Computed values

compound	system	theory	remark	result
Hf<sub>0.5</sub>Zr<sub>0.5</sub>O<sub>2</sub> + 12.5 at.% Nd (cation basis), orthorhombic Pbca, antipolar, with 3.12% of O sites empty to balance the dopant charge	stress-free, Hf<sub>14</sub>Zr<sub>14</sub>Nd<sub>4</sub>O<sub>62</sub> SQS supercell, one configuration	r2SCAN+rVV10	-	mean Bader charge of Nd 2.21 e; mean Bader charge of Hf 2.72 e; mean Bader charge of Zr 2.68 e; mean Bader charge of O -1.36 e
charge-compensated Nd-doped tetragonal HfO<sub>2</sub> (P42/nmc) with Nd on 6.25% of cation sites and vacancies on 1.56% of O sites	epitaxially strained to the (111) plane of the polar phase at 0% biaxial strain, in its own lowest-energy orientation, single Hf<sub>30</sub>Nd<sub>2</sub>O<sub>63</sub> SQS	r2SCAN+rVV10	the tetragonal cell is distorted, and is tetragonal only on average	mean Bader charge of Nd 2.22 e; mean Bader charge of Hf 2.73 e; mean Bader charge of O -1.37 e